Crystal  Space group  Case  Functional  Electronic density of states near the Fermi level (within about 0.4 eV) [states/eV per atom]
LaRh$_4$Sn$_6$  I$\bar{4}$2m  -  r2SCAN+SOC  0.401
NbW$_3$Se$_4$Te$_4$  P3m1  Ga on the W site ($\mathrm{Ga_{W}}$) (site 2 of 3), 1 of 9 replaced  optB88-vdW  0.427